* clean TiN(100) versus NH<sub>2</sub>/NH-terminated amorphous Si<sub>3</sub>N<sub>4</sub> (4.3 and 4.3 nm⁻², respectively), initial uptake of RuO4 after the inhibitor pyrrole (100 Pa; a full layer wherever it stays), precursor supplied at 10 Pa: transition-state theory on r2SCAN+rVV10 (no better than guessing on published processes) (remark: this method missed its lab check on sticking probabilities; first steps on ideal surfaces, not a film's selectivity; one patch of a glass that a learned potential made; the limits are for a further step that takes 1 s or no time; the slab has a lower form; this approach missed its lab check on selectivity; uptake on Si3N4 is rough; uptake on TiN(100) may be too high) lower bound on log10 of the TiN(100):Si<sub>3</sub>N<sub>4</sub> uptake-rate ratio at 150 °C 7.5, lower bound on log10 of the TiN(100):Si<sub>3</sub>N<sub>4</sub> uptake-rate ratio at 250 °C 6.9, lower bound on log10 of the TiN(100):Si<sub>3</sub>N<sub>4</sub> uptake-rate ratio at 350 °C 6.4, upper-bound log10 uptake-rate ratio TiN(100)/Si<sub>3</sub>N<sub>4</sub> at 150 °C 10.4, upper-bound log10 uptake-rate ratio TiN(100)/Si<sub>3</sub>N<sub>4</sub> at 250 °C 9.2, upper-bound log10 uptake-rate ratio TiN(100)/Si<sub>3</sub>N<sub>4</sub> at 350 °C 8.4